Simulation summary

Task: estimate the harmonic transition-state theory on r2SCAN+rVV10//rev-vdW-DF2 result for AlClI3(a) → AlI3(a) + Cl(a) on RhAl(110)-Al/Rh (remark: the same calculation in rev-vdW-DF2 missed its lab check on barriers; only an estimate, as no saddle converged; further bonds break past the saddle).
Answer: log10 of the forward rate constant in s⁻¹ (200 °C) 6.8, log10 of the forward rate constant in s⁻¹ (300 °C) 7.9, log10 of the forward rate constant in s⁻¹ (400 °C) 8.7 and log10 of the backward rate constant in s⁻¹ (300 °C, per site at unit coverages) 4.2

Q: What does harmonic transition-state theory on rev-vdW-DF2 give for the H-elimination step cyclo[CCCH2CHCCCHCH]* → cyclo[CCCHCHCCCHCH]* + H* on an IrAl(110) slab with Al/Ir termination (remark: this method missed its lab check on barriers)?
A: The log10 of the forward rate constant in s⁻¹ (200 °C) is 2.5, the log10 of the forward rate constant in s⁻¹ (300 °C) is 4.4, the log10 of the forward rate constant in s⁻¹ (400 °C) is 5.7 and the log10 of the backward rate constant in s⁻¹ (300 °C, per site at unit coverages) is 1.8.

Task: estimate the harmonic transition-state theory on r2SCAN+rVV10//rev-vdW-DF2 result for the reaction Al(N(CH3)2)(Cp)* → Al(N(CH3)2)* + (Cp)* on Al-terminated Al3Ti(110) (remark: the same calculation in rev-vdW-DF2 missed its lab check on barriers; the saddle has no imaginary mode on a rigid slab).
Answer: log10 of the forward rate constant in s⁻¹ (200 °C) 2.2, log10 of the forward rate constant in s⁻¹ (300 °C) 4.2, log10 of the forward rate constant in s⁻¹ (400 °C) 5.5 and log10 of the backward rate constant in s⁻¹ (300 °C, per site at unit coverages) 11.4

Task: estimate the harmonic transition-state theory on optB88-vdW//rev-vdW-DF2 result for the dissociation of adsorbed SiCl(CH3)3 into adsorbed Si(CH3)3 and Cl on Mo(110) (remark: the same calculation in rev-vdW-DF2 missed its lab check on barriers).
Answer: log10 of the forward rate constant in s⁻¹ (200 °C) 7.7, log10 of the forward rate constant in s⁻¹ (300 °C) 8.5, log10 of the forward rate constant in s⁻¹ (400 °C) 9.1, log10 of the backward rate constant in s⁻¹ (300 °C, per site at unit coverages) -2.9 and log10 of the reaction probability per collision from the gas (300 °C) -1.1

Q: What does harmonic transition-state theory on RPBE//rev-vdW-DF2 give for CH3C(C)CC(CH)CH3* → CH3C(C)CH* + CH3CC* on Ru(10-11)?
A: The log10 of the forward rate constant in s⁻¹ (200 °C) is 4.3, the log10 of the forward rate constant in s⁻¹ (300 °C) is 5.9, the log10 of the forward rate constant in s⁻¹ (400 °C) is 7.0 and the log10 of the backward rate constant in s⁻¹ (300 °C, per site at unit coverages) is -1.0.

Q: What does harmonic transition-state theory on r2SCAN+rVV10//rev-vdW-DF2 give for the elementary step MoONCl2* → MoOCl2* + N* over Mo/N-terminated β-Mo2N(001) (remark: the same calculation in rev-vdW-DF2 missed its lab check on barriers)?
A: The log10 of the forward rate constant in s⁻¹ (200 °C) is -6.0, the log10 of the forward rate constant in s⁻¹ (300 °C) is -2.6, the log10 of the forward rate constant in s⁻¹ (400 °C) is -0.2 and the log10 of the backward rate constant in s⁻¹ (300 °C, per site at unit coverages) is 0.1.

Q: What does harmonic transition-state theory on RPBE//rev-vdW-DF2 give for dissociation of adsorbed Al(CH3)ClI into Al(CH3)Cl* and I* on Al-terminated Al3Ta(110)?
A: The log10 of the forward rate constant in s⁻¹ (200 °C) is 9.7, the log10 of the forward rate constant in s⁻¹ (300 °C) is 10.2, the log10 of the forward rate constant in s⁻¹ (400 °C) is 10.6, the log10 of the backward rate constant in s⁻¹ (300 °C, per site at unit coverages) is 11.2 and the log10 of the reaction probability per collision from the gas (300 °C) is 0.0.

Task: estimate the harmonic transition-state theory on rev-vdW-DF2 result for CH3CH(O)CH2NCH2* dissociation to CH3CH(O)CH2NCH* + H* on Ni-terminated δ-Ni2Si(100) (cell axes ordered b < a < c) (remark: this method missed its lab check on barriers).
Answer: log10 of the forward rate constant in s⁻¹ (200 °C) 9.2, log10 of the forward rate constant in s⁻¹ (300 °C) 9.8, log10 of the forward rate constant in s⁻¹ (400 °C) 10.2 and log10 of the backward rate constant in s⁻¹ (300 °C, per site at unit coverages) 9.7

Task: estimate the harmonic transition-state theory on optB88-vdW//rev-vdW-DF2 result for the dissociation of SiH2OC(CF3)(CHC(CF3)(O))* into hfac* and SiH2* on the Rh(211) surface (hfac: hexafluoroacetylacetonate) (remark: the same calculation in rev-vdW-DF2 missed its lab check on barriers; further bonds break past the saddle).
Answer: log10 of the forward rate constant in s⁻¹ (200 °C) 11.3, log10 of the forward rate constant in s⁻¹ (300 °C) 11.5, log10 of the forward rate constant in s⁻¹ (400 °C) 11.7 and log10 of the backward rate constant in s⁻¹ (300 °C, per site at unit coverages) 7.4

Q: What does harmonic transition-state theory on r2SCAN+rVV10//rev-vdW-DF2 give for the dissociation of adsorbed SiHCl into adsorbed SiH and Cl on Ir(111) (remark: the same calculation in rev-vdW-DF2 missed its lab check on barriers)?
A: The log10 of the forward rate constant in s⁻¹ (200 °C) is 11.1, the log10 of the forward rate constant in s⁻¹ (300 °C) is 11.4, the log10 of the forward rate constant in s⁻¹ (400 °C) is 11.6 and the log10 of the backward rate constant in s⁻¹ (300 °C, per site at unit coverages) is 8.6.

Task: estimate the harmonic transition-state theory on r2SCAN+rVV10//rev-vdW-DF2 result for the reaction TiCl4* + SiI3* → TiCl3* + SiClI3* on Si-terminated TiSi(210) (axes b < c < a) (remark: the same calculation in rev-vdW-DF2 missed its lab check on barriers; an adsorbate has partly split; close to its periodic image, so may depend on the cell's size; only an estimate, as no saddle converged).
Answer: log10 of the forward rate constant in s⁻¹ (200 °C, per site at unit coverages) -4.2, log10 of the forward rate constant in s⁻¹ (300 °C, per site at unit coverages) -1.2, log10 of the forward rate constant in s⁻¹ (400 °C, per site at unit coverages) 0.9 and log10 of the backward rate constant in s⁻¹ (300 °C, per site at unit coverages) 2.1

Task: estimate the harmonic transition-state theory on r2SCAN+rVV10//rev-vdW-DF2 result for the reaction Al(EtCp)Cl* → AlCl* + (EtCp)* on Al/Ni-terminated NiAl(110) (remark: the same calculation in rev-vdW-DF2 missed its lab check on barriers; the saddle has no imaginary mode on a rigid slab).
Answer: log10 of the forward rate constant in s⁻¹ (200 °C) 8.0, log10 of the forward rate constant in s⁻¹ (300 °C) 8.7, log10 of the forward rate constant in s⁻¹ (400 °C) 9.3 and log10 of the backward rate constant in s⁻¹ (300 °C, per site at unit coverages) 9.7